Computed values

Nb6SbAl (space group Pm-3) | TASK | density of states N(E) averaged over approximately E_F ± 0.2 eV 1.190 states/eV per atom
Fe7Co (space group Im-3m) | r2SCAN meta-GGA | density of states N(E) averaged over approximately E_F ± 0.2 eV 0.660 states/eV per atom | spin polarisation of the electronic states near the Fermi level -59.92 % | largest on-site spin moment 2.787 Bohr magnetons
Ta4SbC2As (space group P-6m2) | r2SCAN meta-GGA | density of states N(E) averaged over approximately E_F ± 0.2 eV 0.389 states/eV per atom
Sn2InN (space group R-3m) | r2SCAN meta-GGA | density of states N(E) averaged over approximately E_F ± 0.2 eV 0.300 states/eV per atom | average electron speed at the Fermi level 10.87 10⁵ m/s